DFT results

crystal; space group; functional; result
Au7GaSn2Sb2; I4/mmm; DFT-r2SCAN; "interband ε_2 at 0.5 eV 92; interband ε_2 at 0.75 eV 55; interband ε_2 at 1 eV 40; interband ε_2 at 1.25 eV 27; interband ε_2 at 1.5 eV 19; interband ε_2 at 2 eV 15"
Ga4RhMg; Pmma; DFT-r2SCAN; "interband ε_2 at 3 eV 20; interband ε_2 at 5 eV 7.4"